Computed values

At the DD-PBE0 on HSE06 geometries level, N on O's site next to Ti on Hf's site in HfZrO4 in Pc (polar orthorhombic phase, Hf and Zr in alternate (001) planes, charge 0, spin 1/2, on the O site with 2 Hf and 1 Zr at a mean 2.11 Å, about C1 symmetry, nucleus: Zr with 6 O at 2.02 to 2.27 Å and 1 N at 2.29 Å, 2.29 Å from the atom with the most spin) (remark: not checked against measurements; this charge is never the stable one) shows a C_Q(⁹¹Zr) of -25.8 MHz. At the B2GP-PLYP-D3(BJ)//ωB97X-D3(BJ) level, gaseous Cr(CO)4(NCMe) (name: (acetonitrile)tetracarbonylchromium) (remark: not checked against measurements; spin-contaminated) shows an anion VDE (rearranged anion structure) of 1.42 eV. At the transition-state theory on rev-vdW-DF2//r2SCAN+rVV10 level, the etch step (*Si)SiI3 → *SiI + SiI2(g) (SiI2 leaving; once the site has reacted with 2 HI) on Si(100)-(2×1), with one H on each dimer atom (1.18 nm² cell) (remark: r2SCAN+rVV10 missed its lab check on barriers; the products lie above the transition state) shows a barrier-crossing rate constant at 25 °C, expressed as log10(k/s⁻¹) of -3.8, a barrier-crossing rate constant at 250 °C, expressed as log10(k/s⁻¹) of 3.5 and a barrier-crossing rate constant at 600 °C, expressed as log10(k/s⁻¹) of 7.4. At the ωB97M-V/SMD//B3LYP-D4 level, the second transition state in the aqueous oxidation of the Si-H bond of SiH(SiH3)2-H (a cluster model of silicon) by H2O2 (2 further explicit waters, etchant at 1 mol/L, multistep oxidation; at this point: H-O forms, Si-H breaks and O-O breaks) shows a WBI of the Si–H bond to the leaving group of 0.69, a partial charge on the central Si from IAO population analysis of 0.44 e and an IAO charge on the leaving H of -0.11 e. At the r2SCAN meta-GGA level, tetragonal SiO₂ in P4₂/mnm (rutile-type structure, in tension along [110], other stresses relaxed) shows a lateral strain ε_lat normal to the plane containing the load axis and [001] at 1% longitudinal tensile strain of 0.1 % and a lateral strain ε_lat normal to the plane containing the load axis and [001] at 2.5% longitudinal tensile strain of 0.2 %. At the r2SCAN on HSE06 geometries level, the Mg_Al-Mg_Al complex in alpha-Al₂O₃ in R-3c (charge 0, spin 1, about Ci symmetry, nucleus: Mg with 6 O at 1.90 to 2.25 Å, part of the defect, 2.01 Å from the atom with the most spin, mean of 2 alike) shows a ²⁵Mg NQCC of -6.98 MHz and a spin density integrated over the atom's Voronoi cell of 0.001 electrons. At the TASK on r2SCAN geometries level, rutile GeO₂ (P42/mnm) with a 2.08% Ce fraction on the Ge sublattice (7.5×10²⁰ cm⁻³) (periodic array of neutral dopants, at the undoped r2SCAN lattice, site symmetry mmm, no spin-orbit coupling) (remark: not checked against measurements; another form is close in energy, and other methods may prefer it) shows a mean energy of the Ce f level in the conduction band (above the valence band edge) of 3.68 eV, a bottom of the Ce f level in the conduction band (above the valence band edge) of 3.50 eV, a top of the Ce f level in the conduction band (above the valence band edge) of 3.81 eV, a filling of the Ce f level in the conduction band of 0.0 % and a share on Ce of the Ce f level in the conduction band of 90 %. According to PBEsol ΔSCF on r2SCAN+rVV10 geometries, a surface Co atom (bonded to 9 Co, and to N of the adsorbate; 0.1 Å above the adsorbate-free surface's top heavy atom; one of 3 alike) beside the adsorbed product of the step Ti(NMe2)4 → Ti(NMe2)3* + NMe2* on bare Co(0001) (coverage 1.19 per nm²) (remark: its lab check passed, but had no case like this; its calibration, in a metal, may not carry over; the product may have lower forms; about the mean of a spin-split line) has a binding energy of the Co 2p3/2 photoemission line (zero at the Fermi level, calibrated using one measured line) of 778.26 eV. According to r2SCAN+rVV10, the removal of one surface atom as IrO(g) on O-covered Ir(111) at a coverage of 15.7 O atoms/nm², starting from the clean surface (0.76 nm² cell) (remark: not checked against measurements; a rebuilt layer, which a real surface needn't reach; an upper bound) has an energy of removal at the most favourable site found, using surface ligands where any are needed of 6.51 eV. According to r2SCAN-D4//ωB97X-D3(BJ), an intermediate of the gas-phase ligand exchange Rh(acac)(cod) + AlCl3 → Rh(cod)Cl + Al(acac)Cl2 (singlet, with both the old and the new bonds; acac: acetylacetonate, cod: 1,5-cyclooctadiene) (remark: not checked against measurements) has a ΔH_298 with respect to the isolated reactants of -148.5 kJ/mol. At the r2SCAN with semicore states level, an O atom (bonded to 4 In at 2.07 to 2.31 Å) in amorphous oxide of In and Ga in the atomic ratio 2:1 (defect-free, quenched sample 5) (remark: such values missed their lab check; a learned potential made the glass) shows a ¹⁷O C_Q of 2.49 MHz. At the G0W0@ωB97X-D3(BJ)//ωB97X-D3(BJ) level, gaseous Ru(Me-amd)(CO) (name: carbonyl(N,N'-dimethylacetamidinato)ruthenium) (remark: not checked against measurements) shows an ionization energy of occupied level 13, counted from the highest, degenerate levels grouped of 14.0 eV, an ionization energy of occupied level 14, counted from the highest, degenerate levels grouped of 14.4 eV, an ionization energy of occupied level 15, counted from the highest, degenerate levels grouped of 14.5 eV, an ionization energy of occupied level 16, counted from the highest, degenerate levels grouped of 14.5 eV, an ionization energy of occupied level 17, counted from the highest, degenerate levels grouped of 14.6 eV and an ionization energy of occupied level 18, counted from the highest, degenerate levels grouped of 14.6 eV. According to r2SCAN meta-GGA, an O atom (bonded to 2 Ga and 1 Zn; 3.31 Å from the defect) at two interstitial H from a split H2 (charge 0; as one H on metal and a hydroxyl; the metals nearest to either H are Zn at 1.7 Å, Zn at 1.7 Å, Zn at 2.3 Å, Ga at 2.4 Å and Ga at 2.6 Å) in low-density amorphous InGaZnO₄ (5.53 g/cm³) (remark: not checked against measurements; a learned potential made the glass; with the core hole its sign may differ) has a ΔE_B(O 1s, initial state) with respect to the pristine-film O average of -0.34 eV and an O 1s binding energy shift in the initial-state approximation, relative to the same atom without the defect of -0.08 eV. According to rev-vdW-DF2, an ordered monolayer of the phosphonic acid C12H11O3P (R-PO(OH)2 → RPO3H* + ½ H2, R = biphenyl-4-yl) on unmodified gold (111) (3.43 molecules per nm², 1 per cell) (remark: this kind of calculation missed its lab check; such changes were mostly too negative; without the herringbone reconstruction) has a WF shift vs. uncoated substrate of -0.87 eV. According to RPBE on r2SCAN geometries, Y_Nb in trigonal Nb₂N in P-31m (remark: not checked against measurements) has a dissolution energy of Y with elemental bulk Y and Nb as reference states of 0.55 eV. According to RPBE//rev-vdW-DF2, AlI₃(ads) → AlI₂(ads) + I(ads) on Al₃Ta(110) (Al termination, Br precoverage 7.2 nm⁻²) (1.4 nm² cell) (remark: the layer has a lower arrangement that the search missed; the surface itself rearranges; counts from the reactant's rearranged layer; may include a further rebuilding of the surface; it binds differently on the clean surface) has a transition-state energy relative to that on the clean surface, both referenced to the gas phase of 2.18 eV. According to r2SCAN meta-GGA, Mg on Ga's site next to a vacancy of N in wurtzite GaN in P63mc (net spin 1 μB at charge +1 and 0 μB at charge 0) (remark: one charge is never the lowest (negative U); such energies were too low in their lab check) has a vertical transition energy for radiative electron capture, initial charge state +1 of 1.24 eV and an optical ionization energy (vertical) for hole detrapping from charge +1 of 1.13 eV. At the DFT (PBEsol) level, a single Mo adatom on one layer of pseudomorphic Ru on Cu(111) (remark: the same calculation in r2SCAN+rVV10 missed its lab check on metal adatoms; the added element's arrangement is assumed; one such structure, met by chance) shows an E_ads relative to the isolated atom, incorporated or surface-restructured configuration of -7.551 eV. At the PBE0-D3(BJ)//ωB97X-D3(BJ) level, the gas-phase dissociation Cr(CO)4(PMe3) → Cr(CO)3(PMe3) + CO (remark: not checked against measurements) shows a 0 K bond dissociation energy of 1.89 eV. According to LAK on r2SCAN geometries, an O atom (bonded to 2 Ga and 1 Zn; 3.00 Å from the defect) at an O vacancy (charge 0; the missing O was bonded to 2 Ga and 2 Zn; nearest metals Zn at 1.6 Å, Zn at 1.6 Å, Ga at 1.9 Å, Ga at 2.5 Å and Ga at 3.5 Å) in amorphous oxide of Ga and Zn in the atomic ratio 2:1 (remark: such values missed their lab check; a learned potential made the glass) has a ¹⁷O C_Q of 4.76 MHz. At the DFT (PBEsol) level, monoclinic P21/c ZrO₂ co-doped with Si (3.12%) and Sn (3.12%) on the cation sublattice (stress-free, one quasi-random Zr30SiSnO64 cell) (remark: not checked against measurements) shows a shortest edge length of the pseudo-cubic unit cell of 5.144 Å, a median of the three pseudocubic lattice parameters of 5.171 Å and a longest pseudocubic lattice constant of 5.331 Å. According to r2SCAN meta-GGA, an In atom (bonded to 6 O; 3.75 Å from the defect) at interstitial H (charge +1; as a hydroxyl; nearest metals Ga at 2.5 Å, Ga at 2.7 Å, Ga at 2.7 Å, In at 2.7 Å and Ga at 3.3 Å) in amorphous oxide of In and Ga in the atomic ratio 1:2 (remark: not checked against measurements; a learned potential made the glass; without the cell's charged background, about 0.2 eV higher per unit of positive charge; with the core hole its sign may differ) has a ΔE_B(In 1s, initial state) with respect to the pristine-film In average of -0.01 eV and an In 1s binding energy shift in the initial-state approximation, relative to the same atom without the defect of 0.08 eV. At the optB86b-vdW on r2SCAN geometries level, W impurity in hexagonal NbSi₂ in P6₂22 (rich limits set by the pure elements or spontaneous vacancies, ignoring other compounds) (remark: the same calculation in r2SCAN missed its lab check) shows an activation energy for Nb-vacancy-mediated diffusion at equilibrium under Nb-rich conditions, referenced to the most stable site of 8.64 eV and an activation energy for Nb-vacancy-mediated diffusion at equilibrium under Si-rich conditions, referenced to the most stable site of 7.04 eV. At the r2SCAN-D4/SMD//B3LYP-D4 level, Si–N bond cleavage by HF together with H₃O⁺ in the silicon nitride cluster model Si(NHSiH₃)₂(NH₂)-NH₂ in aqueous solution (3 further explicit waters, etchant at 1 mol/L, its parts already together, a second alternative to the lowest path found, associative path) (remark: this method missed its lab check; rough, as a constrained structure stands in for a saddle; ωB97M-V's Si-N barriers are far below those from measured etch rates) shows a maximum Gibbs energy rise from the reactants or any minimum to a later transition state at 25 °C of 38.0 kJ/mol. At the HSE06 hybrid DFT level, Sb on Al's site in rhombohedral LaAlO3 in R-3c (in its lowest form at each charge) (remark: rough, as the host's stress is far from linear; not checked against measurements) shows a thermodynamic transition level ε(+2/0) relative to the valence band maximum at a hydrostatic volumetric strain of -1.5% of 4.525 eV, a thermodynamic transition level ε(+2/0) relative to the valence band maximum at a hydrostatic volumetric strain of +1.5% of 4.305 eV and a Fermi level above E_V at which the stable charge state changes between +2 and 0, with +2% biaxial strain in the (001) plane of 3.927 eV. According to HSE06 on r2SCAN geometries, an O atom (bonded to 4 In; 3.92 Å from the defect) (the higher in coupling of 2 such) at two interstitial H from a split H2 (charge 0; as one H on metal and a hydroxyl; the metals nearest to either H are In at 1.8 Å, In at 2.6 Å, In at 2.6 Å, In at 2.6 Å and In at 2.7 Å) in amorphous multicomponent oxide with In, Ga and Zn cations in a mole ratio of 4:1:1 (remark: such values missed their lab check; a learned potential made the glass) has a ¹⁷O C_Q of 2.88 MHz. At the r2SCAN on r2SCAN+rVV10 geometries level, a surface N atom (bonded to 3 Al, and to C of the adsorbate; level with the adsorbate-free surface's top heavy atom; one of 2 alike) beside reacted hexafluoroacetylacetone (enol) (split into C5H2F5O2 (on Al and N) and F (on Al)) on pristine AlN(10-10) (coverage 1.08 per nm²) (remark: other products may be lower) shows a ground-state partial charge on N from Bader analysis of -1.89 e, a Bader charge on core-ionised N, counting the hole's positive charge of -1.52 e and a range of initial-state N 1s core-level shifts among like atoms (max − min) of 0.12 eV. According to r2SCAN+rVV10//rev-vdW-DF2, the reaction HCHO* → HCO* + H* on Al-terminated Ni2Al3(10-11) (remark: not checked against measurements) has a reaction energy with each species adsorbed separately of -0.37 eV. According to rev-vdW-DF2, the CoCl adsorbate on the Co/Si-terminated CoSi(100) slab with a pre-existing Si adlayer of 13.7 atoms nm⁻² (1.17 nm² cell) (remark: the surface itself rearranges; the layer rearranges into a higher form than its reference, and a lower one may exist) has a Bader charge on the adsorbate (net) of -1.23 e, an adsorption-induced work function change of 0.13 eV and a top harmonic vibrational frequency of the adsorbed species of 272 cm^-1. At the DFT (PBEsol) level, the polar Pca2₁ phase of Hf₀.₅Zr₀.₅O₂ with 3.12 cat.% Sr and compensating vacancies on 1.56% of O sites (clamped to the polar phase's (001) plane at -2% biaxial strain, in its own lowest orientation, one quasi-random Zr16Hf15SrO63 cell) (remark: not checked against measurements) shows a computed energy band gap (counting any defect levels) of 3.6 eV. At the TASK level, a complex of one oxygen vacancy and 2 hydrogen atoms near the interface of orthorhombic-phase Hf₀.₅Zr₀.₅O₂(100) on amorphous SiO₂ (1.8 Å into the orthorhombic Hf0.5Zr0.5O2 from interface 1) (remark: one site in one model; a metastable level in HSE06; the passivant doesn't stay bonded at the defect; the defect moves or rebonds away from this site; a nearby site is lower; a lower state of another sort isn't counted; the same calculation in HSE06 missed its lab check) shows a thermodynamic transition level (+4/+2) with respect to the valence band maximum of orthorhombic Hf₀.₅Zr₀.₅O₂ of 3.33 eV. According to TASK, C on O's site near the interface of amorphous SiO2 on amorphous InGaZnO4 (2.5 Å into the amorphous InGaZnO4 from interface 2) (remark: one site in one model; a metastable level in HSE06; the glass itself may hold the carrier; includes a wider rearrangement of the stack; an unsure charge correction; its depth differs with its charge; the same calculation in HSE06 missed its lab check) has a (+4/+3) charge transition level above the VBM of amorphous InGaZnO₄ of 2.47 eV.